PET-OMat-S (machine-learned potential) gives AlBNSb(11-20) (R3m, no. 160) (5.1 Å film) a surface energy γ of 0.56 J m⁻².
PBE gives the (001) surface of rock-salt InN (Fm-3m) (14.0 Å film) (remark: doubtful: it includes the strain energy of another functional's geometry) a surface energy γ of 0.67 J m⁻².
PBEsol gives the (11-20) surface of InGaS3 (R3c) (9.5 Å film) a surface energy γ of 0.48 J m⁻².
r2SCAN+SOC predicts that the (100) surface of LaPd2As2 (I4/mmm) (8.5 Å film) (remark: doubtful: it includes the strain energy of another functional's geometry) has a surface energy γ of 1.13 J m⁻².
PBE gives Ga3AlP3As(0 1 0) (Cm, no. 8) (3.9 Å film) a surface energy γ of 0.55 J m⁻².
CHGNet 0.3.0 (machine-learned potential) gives the (1 1 0) surface of iron (Fe) (Fm-3m, no. 225) (4.8 Å film) a surface energy γ of 1.87 J m⁻². Experiment gives Fe (bcc, Im-3m) a mean surface energy of 2.1 J/m².
r2SCAN predicts that the (0 0 1) surface of high-temperature clinoenstatite (magnesium metasilicate) (9.8 Å film) has a surface energy γ of 1.26 J m⁻².
PET-OMAD-S (machine-learned potential) predicts that rock-salt lanthanum arsenide(1 1 0) (Fm-3m, no. 225) (6.6 Å film) has a surface energy γ of 0.97 J m⁻².
LDA predicts that Ca4PSbO(1 0 0) (I4mm, no. 107) (6.8 Å film) has a surface energy γ of 1.11 J m⁻².
LDA predicts that NiCuAl(1 1 0) (F-43m, no. 216) (9.9 Å film) (remark: doubtful: it includes the strain energy of another functional's geometry) has a surface energy γ of 1.57 J m⁻².
PET-OMat-S (machine-learned potential) predicts that the (001) surface of NaLiV2O6 (C2/c) (10.7 Å film) has a surface energy γ of 0.37 J m⁻².
WC predicts that Ga2CO(11-20) (R3m, no. 160) (4.9 Å film) (remark: doubtful: it includes the strain energy of another functional's geometry) has a surface energy γ of 1.48 J m⁻².
SevenNet-0 (machine-learned potential) predicts that the (100) surface of NiCu2 (Immm) (6.2 Å film) has a surface energy γ of 1.75 J m⁻².
rigid-ion Morse (force field) gives the (0001) surface of alpha-quartz SiO2 (P3221) (12.7 Å film) a surface energy γ of 2.58 J m⁻². Experiment gives SiO2 (quartz, P3121) a mean surface energy of 0.78 J/m² (powder).
PET-OMat-S (machine-learned potential) gives FeCoNi(1 0 0) (I4mm, no. 107) (3.7 Å film) a surface energy γ of 2.42 J m⁻².
SevenNet-l3i5 (machine-learned potential) gives SnSiO4(0 1 0) (Cmmm, no. 65) (16.1 Å film) a surface energy γ of 1.17 J m⁻².
PBE predicts that Li2TaNbO6(11-20) (R-3, no. 148) (5.2 Å film) has a surface energy γ of 0.68 J m⁻².
optB88-vdW predicts that rock-salt thallium bromide(0 0 1) (Fm-3m, no. 225) (10.2 Å film) has a surface energy γ of 0.21 J m⁻².
PBEsol gives the (100) surface of NiAl2 (C2/m) (18.9 Å film) a surface energy γ of 1.62 J m⁻².
PET-OMat-S (machine-learned potential) predicts that Li2PbGeS4(1 0 0) (I-42m, no. 121) (9.7 Å film) has a surface energy γ of 0.35 J m⁻².
PBEsol gives Ba3ZnP2S(1 1 0) (P4/mmm, no. 123) (9.9 Å film) (remark: doubtful: it includes the strain energy of another functional's geometry) a surface energy γ of 0.45 J m⁻².
RPBE predicts that the (11-20) surface of molybdenum phosphide (MoP) (P-6m2, no. 187) (4.9 Å film) (remark: doubtful: it includes the strain energy of another functional's geometry) has a surface energy γ of 2.07 J m⁻².
r2SCAN gives InBP2(11-20) (R3m, no. 160) (7.3 Å film) a surface energy γ of 0.21 J m⁻².
PBEsol predicts that the (100) surface of InAl2P3 (I-4m2) (7.9 Å film) has a surface energy γ of 0.88 J m⁻².